Computed values

Task: estimate the r²SCAN result for GaSb (space group F4̄3m) ((110)[11̄0] shear loading, all other σij = 0).
Answer: E_strain at shear strain γ = 1.4% 0.4 meV per atom, E_strain at shear strain γ = 3.5% 2.7 meV per atom, E_strain at shear strain γ = 7% 10.8 meV per atom, E_strain at shear strain γ = 10.5% 24.1 meV per atom, E_strain at shear strain γ = 14% 42.2 meV per atom and E_strain at shear strain γ = 17.5% 64.8 meV per atom